First-principles data

## ordered Hf0.25Ti0.75O2 (C2/m, #12)
DFT (LDA) results
remark: doubtful: it includes the strain energy of another functional's geometry
formation energy: -3.5 eV/atom

## monoclinic Pt3Si, -1% biaxial strain in the (100) plane
r2SCAN+D3(BJ)-ATM results
volume: 15 Å³/atom